Simulation summary

La2Ni5Zn5 (Pmmm); r²SCAN; nearest-neighbour bond length d(Ni–Zn) 2.47 angstrom; distance between nearest zinc atoms 2.53 angstrom; nearest-neighbour bond length d(La–Zn) 2.96 angstrom
Ca2AuSb (P4/mmm); HSE; calculated SOC-corrected band gap 0.00 eV